Tl3CdNi2F9 [P-3m1] by r²SCAN+U → mh* (ab plane) 2.8 m_e, hole effective mass along [001] 3.6 m_e
Cr2MgSe4 [Fd-3m] by r2SCAN → electric field gradient asymmetry η at the selenium nucleus 0.00
YFeSn3 [Amm2] by r2SCAN → absolute value of the spin moment μS at the Fe site (SOC included) 2.57 μ_B
TiP2Se6 [Fdd2] by r²SCAN+rVV10 → cell volume per atom 28 Å^3/atom